hybrid DFT (HSE06) run on Ge vacancy near the interface of pseudomorphic Si0.5Ge0.5 on Si(001), 2.1 Å from interface 1 on the Si0.5Ge0.5 side, at a site with 2 Ge and 2 Si nearest neighbours (remark: one site in one model; shallow levels aren't counted) finished: energetically favoured charge state with E_F at the top of the Si0.5Ge0.5 valence band = 0.00 e, stable charge state for the Fermi level at the Si0.5Ge0.5 conduction band minimum = -2 e
r2SCAN ΔSCF on r2SCAN+rVV10 geometries run on pristine Mo(110), N atom (in C2H6N; bonded to 2 C, and to 2 Mo of the surface) of reacted Mo(NtBu)2(NMe2)2 (split into C10H24MoN3 (on Mo) and C2H6N (on Mo)), θ = 0.65 nm⁻² (remark: not checked against measurements; other products may be lower) finished: core-level N 1s binding-energy shift (relative to N bonded to 2 C and Mo in gaseous Mo(NtBu)2(NMe2)2, after adding the adsorbate-free surface's work function) = 0.02 eV, initial-state part of the N 1s shift (relative to N bonded to 2 C and Mo in gaseous Mo(NtBu)2(NMe2)2, after adding the adsorbate-free surface's work function) = 1.97 eV, final-state (screening) part of the N 1s shift (relative to N bonded to 2 C and Mo in gaseous Mo(NtBu)2(NMe2)2, after adding the adsorbate-free surface's work function) = -1.95 eV
DFT (r2SCAN) run on am-InGaZnO4, O atom (bonded to 1 In, 1 Ga and 1 Zn; 3.41 Å from the defect) at interstitial H (charge -1; as a hydroxyl; nearest metals Zn at 2.3 Å, Zn at 2.5 Å, Zn at 2.6 Å, In at 2.7 Å and Ga at 3.3 Å) (remark: such values missed their lab check; a learned potential made the glass; it may ionize in a larger cell; metals trap two of the electrons, and in HSE06 such forms are almost never as stable as charge +1) finished: C_Q(¹⁷O) = 4.61 MHz, quadrupolar asymmetry = 0.51
rev-vdW-DF2 run on the reaction Al(CH3CH(CH2)CH3)2(Me-amd)* → Al(CH3CH(CH2)CH3)(Me-amd)* + CH3CH(CH2)CH3* on Al/Ir-terminated IrAl(110), Me-amd: N,N'-dimethylacetamidinate finished: Al-C bond length in the transition state (breaking bond) = 2.72 Å, imaginary frequency of the transition state (magnitude, rigid slab) = 14 cm⁻¹, transition-state net Bader charge of the adsorbate = 0.18 e, zero-point energy correction to the forward activation energy = 0.02 eV
optB88-vdW//rev-vdW-DF2 run on bond scission of adsorbed CoF2 that gives CoF* and F* on cobalt (0001) (remark: this method puts whole depositions too far uphill) finished: ΔE_rxn (species adsorbed separately) = -0.01 eV
scalar-relativistic r2SCAN run on an isolated pair of neutral Be and Mg atoms, lowest electronic state found, spin-unrestricted finished: 2M_S at R = 0.25 Å = 2, 2M_S at R = 0.35 Å = 2, 2M_S at R = 0.4 Å = 2, 2M_S at R = 0.45 Å = 2, 2M_S at R = 0.5 Å = 2, 2M_S at R = 0.6 Å = 2
one-shot HSE06 on r2SCAN+rVV10 orbitals and geometries run on substrate-free HfO2 film with a thickness of 8 cation layers, cut parallel to the (110) plane of the polar Pca21 crystal, polar axis [001], HCl-covered surfaces (3 HCl/36 Å² each) (remark: not checked against measurements; some molecules are loosely bound and turn easily; sensitive to the arrangement of H) finished: Δ(E_vac − E_VBM) relative to the bare film (bulk VBM, mean of the two faces) = 2.38 eV
DFT (r2SCAN) run on polar orthorhombic (Pca21) HfO2 with Bi on 6.25% of the cation sites and compensating vacancies on 1.56% of the O sites, stress-free, one quasi-random Hf30Bi2O63 cell (remark: not checked against measurements) finished: direction-averaged optical permittivity = 4.81
rev-vdW-DF2//r2SCAN+rVV10 run on bare Ru(0001) surface, (1,3-cyclohexadiene)(p-cymene)ruthenium adsorbed on a full inhibitor layer of aniline (bound by aniline → C6H6N* + ½ H2; 1.9 per nm²), supercell area of 1.57 nm² (remark: not checked against measurements) finished: energy change on adsorption of the intact molecule (negative if bound) = -0.99 eV
optB86b-vdW run on AbA CaC AcA CaC AbA polytype of 5-layer WSe2, site letters run upward through the stack, cations lowercase and anions uppercase (remark: not checked against measurements) finished: lattice constant set equal to that of the freestanding monolayer = 3.297 Å, interlayer adhesion energy per interface = 25.12 meV Å⁻², electrostatic potential step Δφ across the slab (vacuum above minus below) = 0.0 mV, perpendicular 2D polarization P_⊥ (positive from bottom to top) = 0.000 pC/m
ωB97M-V/SMD//B3LYP-D4 run on the aqueous oxidation of the In-As bond of In(OH)2(H2O)-AsH2 (a cluster model of InAs) by H2O2 with H3O⁺, 3 further explicit waters, etchant at 1 mol/L, its parts already together, multistep oxidation (remark: this method missed its lab check; the change with temperature is unreliable; B3LYP-D4 and ωB97M-V disagree, so the saddle may be misplaced; probably too high, as this functional overestimates saddles with a long O-O bond; the metal has fewer neighbors than in many solids, so may react far more easily than its film; the metal may hold too few waters; ωB97M-V's barriers on metals are below measured ones) finished: ΔG‡(80 °C, largest rise from reactants or any earlier minimum, incl. off-path) = 126.2 kJ mol⁻¹, log10 of the reaction rate per bond in 1/s from the Eyring equation at 80 °C with the preassociated etchant complex at 1 M = -5.8
transition-state theory on ωB97M-V//r2SCAN+rVV10 with a CCSD(T) cluster correction run on mono-H-terminated Si(100)-(2×1) (one H bonded to each dimer atom), etch step (*Ge)2(*SiH)SiH + HCl(g) → (*Ge)2SiHCl + *SiH2 (HCl breaking the Si-Si dimer bond; Ge in place of two of the site's Si neighbours), cell area 1.18 nm² (remark: r2SCAN+rVV10 missed its lab check on barriers) finished: log10 r (r in s⁻¹ per free site) from the gas phase at 1 Torr, 25 °C = -20.8, log10 r (r in s⁻¹ per free site) from the gas phase at 1 Torr, 250 °C = -10.5, log10 r (r in s⁻¹ per free site) from the gas phase at 1 Torr, 600 °C = -4.9, log10 k_ads→TS (s⁻¹) at 25 °C, adsorbed state as reactant = -14.3
B2GP-PLYP-D3(BJ)//ωB97X-D3(BJ) run on the gas-phase dissociative ionization e⁻ + RuHCl3 → RuHCl2 + Cl⁺ + 2 e⁻ (remark: not checked against measurements; a ground state's spin is unsure) finished: reaction threshold energy from thermochemistry at 0 K = 15.50 eV
a mean-field microkinetic model on RPBE//rev-vdW-DF2 (worse than guessing on published processes) run on IrCp(CO)₂-based thermal ALD of Ir on the Ir(211) substrate with H2O as the reactant gas, doses: 10 Pa for 2 s then 100 Pa for 10 s, with 5 s purges (remark: this model missed its lab check; every site acts as a step edge in the model; the precursor already loosens a ligand as it lands; the model has no sink for the precursor's carbon, so any that stays limits growth; self-limited growth, with solid C favoured) finished: net Ir deposition per ALD cycle at 300 °C = 10 atoms/nm²
DFT (r2SCAN) run on amorphous oxide with a metal composition of In:Ga:Zn = 1:3:6, In atom (neighbours O at 2.14, 2.17, 2.17, 2.17, 2.23 and 2.27 Å; nearest metal Zn at 3.01 Å; 7.01 Å from the defect) at an O vacancy (charge +1; the missing O was bonded to 1 In, 1 Ga and 1 Zn; nearest metals In at 2.1 Å, Ga at 2.2 Å, Zn at 2.4 Å, Zn at 3.2 Å and Ga at 3.2 Å) (remark: not checked against measurements; a learned potential made the glass; it may ionize in a larger cell; this method's Ga and In couplings were 30 to 70% too small in two measured radicals; the isotropic part lacks core polarization; this form is never the stable one in HSE06) finished: isotropic hyperfine constant A_iso of ¹¹⁵In = 75.8 MHz, principal value of A(¹¹⁵In) with the smallest magnitude = 75.1 MHz, ¹¹⁵In hyperfine coupling tensor principal component (intermediate in magnitude) = 75.3 MHz, strongest principal hyperfine coupling to the indium-115 nucleus = 76.9 MHz
harmonic transition-state theory on rev-vdW-DF2 run on reaction cyclo[C(CH2CH3)CH2CH2CHCH]* → EtCpH* + H* on Al/Ni-terminated NiAl(110), EtCpH: 1-ethylcyclopentadiene (remark: this method missed its lab check on barriers) finished: 200 °C forward rate constant, log10(k/s⁻¹) = 8.3, 300 °C forward rate constant, log10(k/s⁻¹) = 9.3, 400 °C forward rate constant, log10(k/s⁻¹) = 10.0, log10 of the reverse rate constant in s⁻¹ at 300 °C, per site at unit coverages = 8.1
r2SCAN+rVV10 run on Ba-substituted polar orthorhombic Hf0.5Zr0.5O2 with Ba on 3.12% of cation sites and 1.56% of the O sites vacant to compensate it, (001)-oriented film, ε = 0% (biaxial), one Zr16Hf15BaO63 special quasirandom structure, monodomain, x1 along the long cell axis, x3 along P referenced to fluorite (remark: not checked against measurements) finished: elastic constant C44 = 90 GPa, elastic constant C55 = 87 GPa, elastic constant C66 = 120 GPa
DFT (r2SCAN) run on α-quartz SiO2 [P3221], interstitial Cu, charge +1 (remark: such values missed their lab check) finished: ΔE_B(O 1s) relative to the perfect crystal (initial state, mean of 2 atoms 1.9 Å from the defect centre) = 2.13 eV, O 1s binding energy shift from the defect-free crystal in the initial-state approximation, for one atom 2.5 Å from the defect centre (lower value of 2 site types at this distance) = 1.23 eV, initial-state chemical shift of the oxygen 1s binding energy, referenced to the perfect lattice, for the atom with the higher value of 2 distinct kinds lying 2.5 Å from the centre of the defect = 1.30 eV, initial-state O 1s core-level binding energy shift relative to the pristine crystal for an atom 2.6 Å from the defect center = 1.15 eV, initial-state O 1s core-level binding energy shift relative to the pristine crystal for an atom 2.7 Å from the defect center = 1.19 eV, initial-state O 1s core-level binding energy shift relative to the pristine crystal for an atom 3.3 Å from the defect center = 0.86 eV
r2SCAN+rVV10//rev-vdW-DF2 run on the reaction TiI4* → TiI3* + I* on Si-terminated C49-TiSi2(021) (axes a < c < b) (remark: this method puts whole depositions too far uphill; the surface itself rearranges) finished: ΔE_rxn (species adsorbed separately) = -0.62 eV
r2SCAN+rVV10 run on (0001)-oriented wurtzite-phase ZnO, surface-hydroxylated to 5.6 bridging OH groups/nm², C atom (in C2H5Zn; bonded to 2 H, C and Zn) of the adsorbed product of the step O-H* + ZnEt2 → O-ZnEt* + C2H6, θ = 0.92 nm⁻² (remark: the slab has an unscreened polarization field; the product may have lower forms) finished: minimum C–H bond length = 1.09 Å, largest bonded C–H distance = 1.10 Å, internuclear distance of the carbon-carbon bond = 1.53 Å, length of the C–Zn bond = 1.96 Å, height h above the top non-H atom of the adsorbate-free slab = 2.4 Å
r2SCAN+rVV10 run on amorphous Al2O3 with 7.2 OH per nm², MoO2Cl2 adsorbed on a full inhibitor layer of pyrrole (bound by pyrrole + OH* → C4H4N* + H2O; 2.7 per nm²), less one molecule per cell,, 1.11 nm² cell (remark: one patch of a glass that a learned potential made; the slab has a lower form) finished: nearest-neighbour distance from the molecule's O to surface H = 2.07 Å, shortest molybdenum–carbon distance, from the molecule to an inhibitor = 2.45 Å, nearest-neighbour distance from the molecule's O to surface Al = 1.95 Å, z(Mo, precursor) − z(top heavy atom, undisturbed layer) = -0.3 Å, sum of the Bader net atomic charges over the adsorbed molecule = -0.42 e
CCSD(T)//ωB97X-D3(BJ) run on reaction FeH(CO)(g) + e⁻ → FeH(g) + CO⁺(g) + 2e⁻ (remark: not checked against measurements; spin-contaminated) finished: reaction threshold energy from thermochemistry at 0 K = 15.53 eV
PBE0-D3(BJ)//ωB97X-D3(BJ) run on reaction AlH2(NH2)(g) + e⁻ → AlH2(g) + NH2⁺(g) + 2e⁻ (remark: not checked against measurements) finished: reaction threshold energy from thermochemistry at 0 K = 15.55 eV
r2SCAN+rVV10 run on SiH2(NMe2)2 adsorbed on bare Rh(111), coverage 1.01 per nm², reacted: split into SiC4H12N2 (on Rh) and 2 × H (on Rh), 2 Si-H bonds opened (remark: this method missed its lab check; other products may be lower) finished: reactive chemisorption energy, gas-phase reference (negative = exothermic) = -4.43 eV